Calculated properties

compound; space group; case; theory; remark; result; measured
KBiO2; C2/c; at 300 K; r²SCAN; -; "κ_L along a 2.2 W/m·K; κ_lat (b axis) 1.2 W/m·K; c-axis lattice thermal conductivity 2.3 W/m·K"; -
trigonal CrTiAsO₆; P-31c; at T = 300 K; r²SCAN+U; -; "lattice thermal conductivity κ_L 15 W/m·K; κ_L (isotopically pure) 15 W/m·K; lattice thermal conductivity including grain-boundary scattering (100 nm grains) 8.3 W/m·K; lattice component of thermal diffusivity 5.0 mm²/s; isochoric heat capacity per unit volume 2.95 MJ/(m³ K); C_v-weighted anharmonic phonon linewidth as % of frequency 1.6"; -
defect chalcopyrite zinc indium selenide; -; at T = 600 K; r²SCAN+rVV10; -; "κ_L along a 2.2 W/m·K; κ_lat (b axis) 2.2 W/m·K; c-axis lattice thermal conductivity 2.4 W/m·K"; -
trigonal barium tetragermanate; P321; at T = 300 K; r²SCAN; -; "κ_L along a 2.2 W/m·K; κ_lat (b axis) 2.2 W/m·K; c-axis lattice thermal conductivity 6.0 W/m·K"; -
orthorhombic lithium magnesium nitride; -; at T = 300 K; r²SCAN; -; "lattice thermal conductivity κ_L 9.9 W/m·K; κ_L (isotopically pure) 10 W/m·K; lattice thermal conductivity including grain-boundary scattering (100 nm grains) 7.4 W/m·K; lattice component of thermal diffusivity 3.4 mm²/s; isochoric heat capacity per unit volume 2.92 MJ/(m³ K); C_v-weighted anharmonic phonon linewidth as % of frequency 2.6"; -
monoclinic sodium zinc orthosilicate; Pc; at T = 600 K; r²SCAN; -; "lattice thermal conductivity κ_L 2.7 W/m·K; κ_L (isotopically pure) 2.7 W/m·K; lattice thermal conductivity including grain-boundary scattering (100 nm grains) 2.2 W/m·K; lattice component of thermal diffusivity 0.89 mm²/s; isochoric heat capacity per unit volume 3.02 MJ/(m³ K); C_v-weighted anharmonic phonon linewidth as % of frequency 6.0"; -
LuCuO2; R-3m; at 600 K; r²SCAN; -; "lattice thermal conductivity κ_L 8.3 W/m·K; κ_L (isotopically pure) 8.3 W/m·K; lattice thermal conductivity including grain-boundary scattering (100 nm grains) 5.1 W/m·K; lattice component of thermal diffusivity 3.1 mm²/s; isochoric heat capacity per unit volume 2.70 MJ/(m³ K); C_v-weighted anharmonic phonon linewidth as % of frequency 3.7"; -
trigonal BiCoRuO₆; P312; at T = 300 K; r²SCAN+U; "metallic, and in good metals electrons carry most of the heat; the lattice part leaves out scattering by electrons, so may be too high"; "lattice thermal conductivity κ_L 4.9 W/m·K; κ_L (isotopically pure) 4.9 W/m·K; lattice thermal conductivity including grain-boundary scattering (100 nm grains) 3.8 W/m·K; lattice component of thermal diffusivity 1.8 mm²/s; isochoric heat capacity per unit volume 2.72 MJ/(m³ K); C_v-weighted anharmonic phonon linewidth as % of frequency 1.7"; -
Bi6TeO12; R-3; at 300 K; r²SCAN+rVV10; -; "lattice thermal conductivity κ_L 2.4 W/m·K; κ_L (isotopically pure) 2.4 W/m·K; lattice thermal conductivity including grain-boundary scattering (100 nm grains) 1.9 W/m·K; lattice component of thermal diffusivity 1.1 mm²/s; isochoric heat capacity per unit volume 2.26 MJ/(m³ K); C_v-weighted anharmonic phonon linewidth as % of frequency 3.6"; -
rhombohedral Cu₃TaTe₃Se; R3m; at T = 600 K; r²SCAN+rVV10; -; "lattice thermal conductivity κ_L 2.3 W/m·K; κ_L (isotopically pure) 2.3 W/m·K; lattice thermal conductivity including grain-boundary scattering (100 nm grains) 1.5 W/m·K; lattice component of thermal diffusivity 1.4 mm²/s; isochoric heat capacity per unit volume 1.65 MJ/(m³ K); C_v-weighted anharmonic phonon linewidth as % of frequency 3.6"; -
rhombohedral Sr₃Mn₂O₆; R-3c; at T = 600 K; r²SCAN+U; -; "lattice thermal conductivity κ_L 3.0 W/m·K; κ_L (isotopically pure) 3.0 W/m·K; lattice thermal conductivity including grain-boundary scattering (100 nm grains) 2.5 W/m·K; lattice component of thermal diffusivity 1.0 mm²/s; isochoric heat capacity per unit volume 2.96 MJ/(m³ K); C_v-weighted anharmonic phonon linewidth as % of frequency 4.2"; -
orthorhombic Ti₂VO₄; Fdd2; at T = 600 K; r²SCAN+U; -; "κ_L along a 4.8 W/m·K; κ_lat (b axis) 4.1 W/m·K; c-axis lattice thermal conductivity 6.2 W/m·K"; -
tetragonal CsGa₃; I-4m2; at T = 600 K; r²SCAN; -; "lattice thermal conductivity κ_L 0.82 W/m·K; κ_L (isotopically pure) 0.82 W/m·K; lattice thermal conductivity including grain-boundary scattering (100 nm grains) 0.69 W/m·K; lattice component of thermal diffusivity 0.52 mm²/s; isochoric heat capacity per unit volume 1.58 MJ/(m³ K); C_v-weighted anharmonic phonon linewidth as % of frequency 4.5"; -
Sr2YNbO6; P21/c; at 600 K; r²SCAN; -; "κ_L along a 1.7 W/m·K; κ_lat (b axis) 1.6 W/m·K; c-axis lattice thermal conductivity 1.7 W/m·K"; -
trigonal Cd₃Te₂S; P3m1; at T = 300 K; r²SCAN+rVV10; -; "κ_L along a 3.2 W/m·K; κ_lat (b axis) 3.2 W/m·K; c-axis lattice thermal conductivity 2.8 W/m·K"; -
LaCuSe2; P21/c; at 300 K; r²SCAN+rVV10; -; "lattice thermal conductivity κ_L 0.82 W/m·K; κ_L (isotopically pure) 0.82 W/m·K; lattice thermal conductivity including grain-boundary scattering (100 nm grains) 0.73 W/m·K; lattice component of thermal diffusivity 0.48 mm²/s; isochoric heat capacity per unit volume 1.70 MJ/(m³ K); C_v-weighted anharmonic phonon linewidth as % of frequency 6.7"; -
tetragonal barium trisulfide; P-42₁m; at T = 600 K; r²SCAN+rVV10; -; "lattice thermal conductivity κ_L 1.1 W/m·K; κ_L (isotopically pure) 1.1 W/m·K; lattice thermal conductivity including grain-boundary scattering (100 nm grains) 0.84 W/m·K; lattice component of thermal diffusivity 0.68 mm²/s; isochoric heat capacity per unit volume 1.64 MJ/(m³ K); C_v-weighted anharmonic phonon linewidth as % of frequency 7.7"; -
stillwellite-type barium borophosphate; -; at T = 600 K; r²SCAN; -; "κ_L along a 0.93 W/m·K; κ_lat (b axis) 0.93 W/m·K; c-axis lattice thermal conductivity 3.0 W/m·K"; -
monoclinic InGa₇N₈; Cm; at T = 300 K; r²SCAN; -; "κ_L along a 90 W/m·K; κ_lat (b axis) 98 W/m·K; c-axis lattice thermal conductivity 93 W/m·K"; -
orthorhombic Sr₂GaSbSe₅; Cmc2₁; at T = 300 K; r²SCAN+rVV10; -; "κ_L along a 1.9 W/m·K; κ_lat (b axis) 0.65 W/m·K; c-axis lattice thermal conductivity 0.80 W/m·K"; -
tetragonal hafnium oxide; P4₂/nmc; at T = 300 K; r²SCAN; -; "lattice thermal conductivity κ_L 3.9 W/m·K; κ_L (isotopically pure) 3.9 W/m·K; lattice thermal conductivity including grain-boundary scattering (100 nm grains) 3.6 W/m·K; lattice component of thermal diffusivity 1.4 mm²/s; isochoric heat capacity per unit volume 2.84 MJ/(m³ K); C_v-weighted anharmonic phonon linewidth as % of frequency 7.3"; HfO2 (phase not stated): thermal conductivity 1.14 W/(m K) (298 to 698 K)
natalyite (NaVSi₂O₆); -; at T = 600 K; r²SCAN+U; -; "κ_L along a 3.8 W/m·K; κ_lat (b axis) 3.6 W/m·K; c-axis lattice thermal conductivity 6.1 W/m·K"; -
rhombohedral potassium hexachlorocadmate; R-3c; at T = 300 K; r²SCAN+rVV10; -; "κ_L along a 0.60 W/m·K; κ_lat (b axis) 0.60 W/m·K; c-axis lattice thermal conductivity 0.84 W/m·K"; -
monoclinic Ga₂Al₂GeO₈; C2/m; at T = 300 K; r²SCAN; -; "κ_L along a 14 W/m·K; κ_lat (b axis) 35 W/m·K; c-axis lattice thermal conductivity 17 W/m·K"; -
olivine-type Ca₂SnS₄; -; at T = 300 K; r²SCAN+rVV10; -; "κ_L along a 2.6 W/m·K; κ_lat (b axis) 3.8 W/m·K; c-axis lattice thermal conductivity 4.3 W/m·K"; -
artroeite (PbAl(OH)₂F₃); -; at T = 300 K; r²SCAN+rVV10; -; "κ_L along a 3.1 W/m·K; κ_lat (b axis) 2.3 W/m·K; c-axis lattice thermal conductivity 2.8 W/m·K"; -
orthorhombic gallium monoxide; Imm2; at T = 600 K; r²SCAN; -; "lattice thermal conductivity κ_L 14 W/m·K; κ_L (isotopically pure) 14 W/m·K; lattice thermal conductivity including grain-boundary scattering (100 nm grains) 9.4 W/m·K; lattice component of thermal diffusivity 5.6 mm²/s; isochoric heat capacity per unit volume 2.52 MJ/(m³ K); C_v-weighted anharmonic phonon linewidth as % of frequency 1.8"; -
tetragonal gallium arsenate; I4₁md; at T = 300 K; r²SCAN; -; "κ_L along a 12 W/m·K; κ_lat (b axis) 12 W/m·K; c-axis lattice thermal conductivity 20 W/m·K"; -
monoclinic Ag₂Cr₂SbS₆; C2/m; at T = 300 K; r²SCAN; -; "κ_L along a 5.4 W/m·K; κ_lat (b axis) 4.9 W/m·K; c-axis lattice thermal conductivity 5.4 W/m·K"; -
Eu2BrClF2; P4mm; at 600 K; r²SCAN; -; "κ_L along a 1.3 W/m·K; κ_lat (b axis) 1.3 W/m·K; c-axis lattice thermal conductivity 0.64 W/m·K"; -
thortveitite-type lutetium pyrosilicate; -; at T = 600 K; r²SCAN; -; "lattice thermal conductivity κ_L 4.4 W/m·K; κ_L (isotopically pure) 4.4 W/m·K; lattice thermal conductivity including grain-boundary scattering (100 nm grains) 3.1 W/m·K; lattice component of thermal diffusivity 1.5 mm²/s; isochoric heat capacity per unit volume 2.92 MJ/(m³ K); C_v-weighted anharmonic phonon linewidth as % of frequency 3.8"; -
SrBON; P21/c; at 300 K; r²SCAN; -; "lattice thermal conductivity κ_L 2.3 W/m·K; κ_L (isotopically pure) 2.3 W/m·K; lattice thermal conductivity including grain-boundary scattering (100 nm grains) 1.8 W/m·K; lattice component of thermal diffusivity 1.1 mm²/s; isochoric heat capacity per unit volume 2.06 MJ/(m³ K); C_v-weighted anharmonic phonon linewidth as % of frequency 1.8"; -